Computed values

cubic Ti4NiPt3Ge4 (space group P-43m, cubic); MS0; TiPtGe–TiNiGe mixing energy (F-43m endmembers as reference) 15.25 meV per atom
Mo4AuC2As (space group P-6m2); DFT (PBEsol); formation enthalpy -0.08 eV/atom
MnNi5 (space group Cmmm); hybrid DFT (HSE06); average volume per atom 11.6 Å³/atom
ZrAl2Ga (space group I4/mmm); DFT (PBEsol); Debye temperature from elastic constants 511.3 K
MgTaRh2 (space group P4/mmm); DFT (PBEsol); bulk modulus B_0 137 GPa
orthorhombic Lu3GeSe2 (space group Immm, orthorhombic); LDA (VWN); theoretical bandgap 0.00 eV
ferroelectric lithium niobate, sheared by +1.2% between the [0001] and [1-100] axes; hybrid DFT (HSE06); theoretical bandgap 5.03 eV [expt.: unstrained LiNbO3 (R3c): band gap = 4.0 eV (approximate value)]
monoclinic Fe9Ge (space group C2/m, monoclinic); HISS; theoretical bandgap 0.00 eV
hexagonal ZrPtGe (space group P-6m2, hexagonal); LDA+SOC (remark: doubtful: it includes the strain energy of another functional's geometry); formation enthalpy -0.97 eV/atom
rhombohedral CuSiAsSe (space group R3m, rhombohedral); hybrid DFT (HSE06); formation enthalpy -0.27 eV/atom
tetragonal YTiRh2 (space group P4/mmm, tetragonal); DFT (r2SCAN); formation enthalpy -0.82 eV/atom
InGa2AlN2Sb2 (space group Pm); DFT (PBEsol); lowest zone-center optical phonon frequency (negative if imaginary) 36.13 cm^-1
monoclinic Na5InO4 (space group C2/m, monoclinic); DFT (r2SCAN); average distance d_avg from Na to the 4 nearest atoms 2.318 Å
VAg (space group P4/nmm); PET-OMat-S (machine-learned potential); average volume per atom 15.5 Å³/atom
monoclinic HgZn2SSe2 (space group Cm, monoclinic); Stillinger-Weber (force field); bulk modulus B_0 69 GPa
monoclinic LaGaSe2 (space group P21, monoclinic); DFT (r2SCAN); formation enthalpy -1.55 eV/atom